Simulation summary

With r²SCAN molecular dynamics, we obtain for one impact of a neutral 50 eV Ar atom on initially clean buckled-dimer Si(100)-p(2×2) with 13.5 F atoms added per nm² (off-normal angle 55°, line of incidence missing F at 1.0 Å above the top by 1.98 Å and F at 0.9 Å above the top by 0.81 Å, substrate at 0 K, z measured downward from the highest host atom, z < 0 above) (remark: one trajectory, not a mean) a substrate kinetic energy E$_k$ at 162.8 fs of 10.95 eV and a substrate kinetic energy E$_k$ at 538.4 fs of 5.76 eV.
With r²SCAN molecular dynamics, we obtain for one impact of a neutral 35 eV Ar atom on bare amorphous Al2O3 (incident along the normal, aimed at a point 0.1 Å from the highest atom, which is O, on a line that passes 0.10 Å from O at the top and 1.49 Å from Al 0.5 Å below the top, slab at 0 K, depths below the host's highest atom, negative above it) (remark: the total energy wasn't well conserved; one trajectory, not a mean; a learned potential made the glass) a substrate kinetic energy E$_k$ at 43.5 fs of 20.31 eV, a substrate kinetic energy E$_k$ at 74.4 fs of 16.18 eV, a substrate kinetic energy E$_k$ at 156.5 fs of 14.05 eV, a substrate kinetic energy E$_k$ at 224.1 fs of 14.03 eV, a substrate kinetic energy E$_k$ at 256.2 fs of 11.46 eV and a substrate kinetic energy E$_k$ at 321.8 fs of 9.34 eV.
Calculations on one impact of a neutral 50 eV Ar atom on rearranged form of amorphous Si3N4 with F and NH (incident at 55° from the normal, on a line that passes 0.90 Å from H 0.7 Å above the top and 0.89 Å from N at the top, slab at 0 K, depths below the host's highest atom, negative above it) with r²SCAN molecular dynamics (remark: one trajectory, not a mean; a learned potential made the glass) yield a substrate kinetic energy E$_k$ at 0.8 fs of 0.00 eV, a substrate kinetic energy E$_k$ at 5 fs of 0.00 eV, a substrate kinetic energy E$_k$ at 9.2 fs of 0.00 eV, a substrate kinetic energy E$_k$ at 13.4 fs of 0.03 eV, a substrate kinetic energy E$_k$ at 17.7 fs of 0.91 eV and a substrate kinetic energy E$_k$ at 21.9 fs of 5.48 eV.